First-principles data

Q: What does ωB97M-V//ωB97X-D3(BJ) give for the pre-reaction complex of the gas-phase oxidative addition RhCl(CO) + SiH$_{2}$Cl$_{2}$ → RhH(SiHCl$_{2}$)Cl(CO) (triplet spin state) (remark: not checked against measurements)?
A: The enthalpy relative to the separated reactants at 298 K is -43.7 kJ/mol.

Q: What does PW6B95-D3(BJ)//ωB97X-D3(BJ) give for the reactant complex of the gas-phase ligand exchange Cu(acac)2 + Zn(C2H5)2 → Cu(C2H5)(acac) + Zn(C2H5)(acac) (doublet; acac: acetylacetonate) (remark: not checked against measurements)?
A: The enthalpy relative to the separated reactants at 298 K is -64.5 kJ/mol.